Computed values

A C interstitial in rhombohedral MoS2 was studied in HSE06 (remark: a lower state may be missing; a further charge may be stable; this method missed its lab check), where its single stable charge state of the dopant equals 0.00 e.

A Gd atom occupying a Ga lattice site in wurtzite GaN (P63mc) was studied in DD-RSH-CAM, where its single stable charge state of the dopant equals 0.00 e.

Within HSE06, an Er atom occupying an Al lattice site in CuAu-I Ga0.5Al0.5As (atomically ordered alloy) is found to have a single stable charge state of the dopant of 0.00 e.

A Sr atom occupying a Sn lattice site in α-SnO was studied in HSE06 (remark: this method missed its lab check), where its single stable charge state of the dopant equals 0.00 e.

Within r2SCAN with HSE06 band edges, a substitutional Pb impurity in diamond-cubic Ge (Fd-3m) (remark: this method missed its lab check) is found to have a single stable charge state of the dopant of 0.00 e.